reaction Ir(C2H4)2(Cp)* → Ir(cyclo[CCHCHCHCH])(C2H4)2* + H* on Ir(211); RPBE//rev-vdW-DF2 (remark: an adsorbate's ring lies on the surface, and has nearly left its metal; the barrier may be far too high, as the path may not begin at the reactant's lowest pose; it probably has a faster way to split); energy barrier for the surface reaction from the adsorbed initial state: 1.41 eV
the reaction Ru(Me-amd)2(CO)2* → Ru(CH3NC(CH3)NCH2)(Me-amd)(CO)2* + H* on Ru(10-15) precovered with 5.9 Si per nm², 1.69 nm² cell, Me-amd: N,N'-dimethylacetamidinate; optB88-vdW//rev-vdW-DF2 (remark: the same calculation in rev-vdW-DF2 missed its lab check on clean surfaces' barriers; an adsorbed state may be short-lived); energy barrier for the surface reaction from the adsorbed initial state: 0.94 eV
(CH3)3CNH2* dissociation to (CH3)3CNH* + H* on CH2CHCHCH2/Mo(110) with 1.8 CH2CHCHCH2 species/nm², 1.12 nm² cell; optB88-vdW//rev-vdW-DF2 (remark: the same calculation in rev-vdW-DF2 missed its lab check on clean surfaces' barriers; the layer has a lower arrangement that the search missed); energy barrier for the surface reaction from the adsorbed initial state: 0.69 eV; difference in gas-referenced transition-state energy between the covered and clean surfaces (covered − clean): 0.10 eV
the reaction CH3O* → CH3* + O* on Rh(100); RPBE//rev-vdW-DF2; energy barrier for the surface reaction from the adsorbed initial state: 1.57 eV